Calculated properties

formula	symmetry	case	method	remark	electronic density of states near the Fermi level (within about 0.2 eV) [states/eV per atom]
ScPtNiGa intermetallic	P6_3mc	(10-10) facet, 3.6 Å slab	hybrid DFT (HSE06)	doubtful	0.488